Calculated properties

| formula | functional | remark | result |
|---|---|---|---|
| Co(0001) coating on LaGaO3(120) | r2SCAN+rVV10 | the interface didn't stay intact; this method failed a lab check: a work of adhesion's change between two substrates | work of separation 1.46 J/m2; adhesion work (no more than twice the surface energy of the metal) 1.46 J/m2; equilibrium contact angle 115 degrees |
| InGaP2(100) [zincblende (110)] with a Ti2AlN(0001) overlayer | r2SCAN+rVV10 | - | minimum atom–atom distance between film and substrate 2.35 Å; potential step due to the interface dipole 0.26 eV |
| ErAs/AlN(000-1) | r2SCAN | - | interface energy per unit area 1.67 J/m2 |
| CaCrO4(110) with a Cr3C(001) overlayer | r2SCAN+rVV10 with HSE06 band edges | this method failed a lab check: a barrier's change between two metals on one substrate | E_c − E_F at the interface 0.33 eV; E_F − E_v at the interface 3.23 eV |
| crystalline Mo3ZrN4 deposited on amorphous ZrO2, interfacial oxygen 4.5 nm⁻² | r2SCAN with HSE06 band edges | a learned potential made the glass; doubtful | E_F − E_v at the interface 3.058 eV |
| amorphous Mg0.8Si0.2O1.2 on 4H-SiC | r2SCAN | a learned potential made the glass | ρ (insulator) 2.799 g/cc; electronic contribution to the insulator's dielectric constant 2.654 |
| ZrSe2 monolayer in contact with Al(111) | r2SCAN+rVV10 with HSE06 band edges | this method failed a lab check: a barrier's change between two contacts, against spectra | E_c − E_F at the interface 0.24 eV; E_F − E_v at the interface 0.803 eV |
| ZrSi2/Si(100), with interfacial In | r2SCAN | - | interface energy per unit area 1.08 J/m2 |
| C49-TiSi2/Si(111), with interfacial W | r2SCAN with HSE06 band edges | this method failed its lab check | E_c − E_F at the interface 0.48 eV; E_F − E_v at the interface 0.64 eV |
| MgF2(100) with a BiOF(001) overlayer | r2SCAN+rVV10 | - | work of separation 0.54 J/m2; minimum atom–atom distance between film and substrate 1.99 Å; potential step due to the interface dipole -1.67 eV |
| Si3Ge channel with an amorphous HfSiO4 dielectric | r2SCAN with hybrid band edges | a learned potential made the glass; this method failed its lab check | conduction band offset (HfSiO4 minus Si3Ge) 2.419 eV; valence band offset (barrier for holes from Si3Ge into HfSiO4) 4.226 eV |
| P6/mmm ZrB2(10-11) on P21/c La2SiO5(010) | r2SCAN+rVV10 with HSE06 band edges | this method failed a lab check: a barrier's change between two metals on one substrate | E_c − E_F at the interface 2.07 eV; E_F − E_v at the interface 4.18 eV |
| P42/mnm RuO2(100) on P3121 GeO2(10-11) | r2SCAN+rVV10 with HSE06 band edges | this method failed a lab check: a barrier's change between two metals on one substrate | E_c − E_F at the interface 2.13 eV; E_F − E_v at the interface 3.30 eV |
| TiSi2 on Si(001), with segregated Ge | r2SCAN | - | interface energy per unit area 1.54 J/m2 |
| crystalline NiRu deposited on amorphous HfO2, interfacial oxygen 7 nm⁻² | r2SCAN with HSE06 band edges | a learned potential made the glass; doubtful | E_F − E_v at the interface 2.431 eV |
| WSi2N4 monolayer in contact with NbSe2 | r2SCAN+rVV10 | - | ideal work of separation (unrelaxed) 0.309 J/m2; interlayer spacing at the contact 3.362 Å; WF of the contact 5.788 eV; shift of the vacuum level caused by the 2D overlayer -0.601 eV |